* Pu$_{3}$Sn (No. 99): DFT-HSE06 net moment 0.00 μB/atom
* Hf$_{3}$B$_{2}$N (No. 164): DFT-PBEsol density of states within about 0.2 eV of the Fermi level 0.250 states/eV per atom
* NaCu$_{7}$O$_{4}$ (No. 12): DFT-PBEsol volume 13.3 Å³/atom
* PuGe$_{2}$ (No. 15): DFT-PBEsol largest spin moment on one atom 4.960 μB
* YGaS3 (Pnma): DFT-PBEsol volume 19.3 Å³/atom
* B2 barium oxide: B1WC theoretical band gap 3.06 eV; vs measured: BaO (Fm-3m): band gap 4.2 eV (single crystal)
* SrGe$_{2}$I$_{6}$ (No. 12): DFT-r2SCAN mean electron mass 0.48 m_e
* Cr$_{3}$Al$_{4}$Ga$_{4}$ (No. 8): DFT-r2SCAN energy of formation -0.01 eV/atom
* Pb5STe4 (R-3m): MS2 volume 31.8 Å³/atom
* Pb$_{5}$ZnS$_{2}$Te$_{4}$ (No. 8): DFT-PBEsol (remark: doubtful) hole mass (harmonic mean over directions) 0.536 m_e
* Ag$_{6}$InSn$_{2}$ (No. 12): rMS-RPBEl energy of formation 0.01 eV/atom
* Fe$_{6}$PtPdNi$_{2}$ (No. 99), -1.5% (001) biaxial strain: HISS theoretical band gap 0.00 eV